Simulation summary

r2SCAN+rVV10 run on tetragonal polymorph of ZrO2 (P42/nmc) with 3.12% of its cation sites taken by Ba and 3.12% by Mo, stress-free, one quasi-random Zr30BaMoO64 cell (remark: this method missed its lab check) finished: mean static permittivity (at fixed strain) = 42.4, lowest principal static permittivity (at fixed strain) = 20.7, middle principal static permittivity (at fixed strain) = 49.5, highest principal static permittivity (at fixed strain) = 56.9
r2SCAN meta-GGA run on P21/c monoclinic phase of Hf0.5Zr0.5O2 with C dopants at 1.56% of anion sites and charge-neutralizing O vacancies at 1.56% of sites, stress-free, one quasi-random Hf16Zr16CO62 cell finished: mean static permittivity (at fixed strain) = 18.8, lowest principal static permittivity (at fixed strain) = 16.0, middle principal static permittivity (at fixed strain) = 19.7, highest principal static permittivity (at fixed strain) = 20.8
r2SCAN+rVV10 run on polar orthorhombic (Pca21) ZrO2 with Al on 6.25% of the cation sites and Cl on 3.12% of the anion sites, stress-free, one quasi-random Zr30Al2O62Cl2 cell finished: mean static permittivity (at fixed strain) = 26.2, static permittivity along the long axis a (at fixed strain) = 20.0, static permittivity along b (at fixed strain) = 27.8, static permittivity along the polar axis c (at fixed strain) = 30.8
GGA-PBEsol run on tetragonal (P42/nmc) HfO2 with V on 12.5% of the cation sites and N on 6.25% of the anion sites, stress-free, one quasi-random Hf28V4O60N4 cell (remark: the same calculation in r2SCAN+rVV10 missed its lab check; the tetragonal cell is distorted, and is tetragonal only on average) finished: mean static permittivity (at fixed strain) = 34.6, lowest principal static permittivity (at fixed strain) = 20.6, middle principal static permittivity (at fixed strain) = 38.4, highest principal static permittivity (at fixed strain) = 44.8
r2SCAN meta-GGA run on P21/c monoclinic phase of HfO2 with Lu dopants at 6.25% of cation sites and charge-neutralizing O vacancies at 1.56% of sites, clamped to the polar phase's (001) plane at -2% biaxial strain, in its own lowest orientation, one quasi-random Hf30Lu2O63 cell (remark: not checked against measurements) finished: mean static permittivity (at fixed strain) = 16.5, static permittivity normal to the film (at fixed strain, with its long axis along the film's normal and its twofold axis in the film's plane) = 14.6, mean optical permittivity = 4.53, lowest principal static permittivity (at fixed strain) = 14.1, middle principal static permittivity (at fixed strain) = 17.5, highest principal static permittivity (at fixed strain) = 18.1
DFT-LDA run on monoclinic ZrO2, space group P21/c, with Sc on 6.25% and W on 3.12% of cation sites, stress-free, one quasi-random Zr29Sc2WO64 cell finished: mean static permittivity (at fixed strain) = 19.9, lowest principal static permittivity (at fixed strain) = 16.1, middle principal static permittivity (at fixed strain) = 20.7, highest principal static permittivity (at fixed strain) = 22.8
r2SCAN+rVV10 with PBEsol's Born charges and ε∞ run on Ruddlesden-Popper-type Ca4Ti3O10, (001) film at 0% biaxial strain, space group P21/c, the ideal Ruddlesden-Popper cell's axes a ≤ b, single domain at 0 K and fixed strain (remark: this method missed its lab check; the Ruddlesden-Popper cell can't hold tilts that may lower it) finished: mean static permittivity = 129, static permittivity normal to the film = 34.1, static permittivity along a = 176, static permittivity along b = 176, static permittivity along c = 34.0
r2SCAN meta-GGA run on tetragonal P42/nmc ZrO2 with Ho substituting 18.8% of the cation sites and charge-compensating vacancies on 4.69% of the O sites, stress-free, one quasi-random Zr26Ho6O61 cell (remark: the same calculation in r2SCAN+rVV10 missed its lab check; the tetragonal cell is distorted, and is tetragonal only on average; nearer to cubic than to tetragonal) finished: mean static permittivity (at fixed strain) = 33.0, lowest principal static permittivity (at fixed strain) = 29.7, middle principal static permittivity (at fixed strain) = 32.5, highest principal static permittivity (at fixed strain) = 36.7